First-principles data

r2SCAN+rVV10, averaged at 300 K gives trigonal InGeAsO6 in P321 an average hole effective mass of 6.20 m0.